Computed values

UV2O6 (P-31m), (11-20) facet, 4.9 Å film by DFT-PBEsol (remark: doubtful) → work function 4.8 eV
TiPdP, (001)-oriented film, about 11 Å thick (on the ordered crystal's own axes) by DFT-r2SCAN → work function 3.8 eV
Ti2NbPd (P4/mmm), (110) surface, 11.2 Å film by DFT-HSE06 → work function 4.2 eV
TaNbAu2 (Cmm2), (010) surface, 6.3 Å film by optB88-vdW → work function 4.3 eV